| crystal | case | method | remark | relative energy ΔE referenced to 0.5 perovskite SrTiO$_{3}$ and 0.5 perovskite SrZrO$_{3}$ [meV per formula unit] |
|---|---|---|---|---|
| a (110) superlattice of perovskite SrTiO3 and SrZrO3 | 2 and 2 cation planes in turn, stress-free | DFT (PBEsol) | not checked against measurements | 77.7 |